DFT results

When MgZn3S2Se2 [Fmm2] is calculated with WC (remark: doubtful: it includes the strain energy of another functional's geometry), the formation energy referenced to the P-4m2 phases of Zn2SSe and Mg2SSe is 9.424 meV per atom.

When ordered Mg0.5Zn0.5S0.5Se0.5 [I212121, No. 24] is calculated with PET-OMat-S+D3(BJ) (machine-learned potential), the formation energy referenced to the P-4m2 phases of Zn2SSe and Mg2SSe is 9.943 meV per atom.